- KGe3TaO9 (P-6c2): DFT (r2SCAN) density 4.47 g/cm³, cohesive energy 5.49 eV/atom
- Bi2MgO6 (P-31m): DFT (r2SCAN) electronic permittivity by r2SCAN 4.99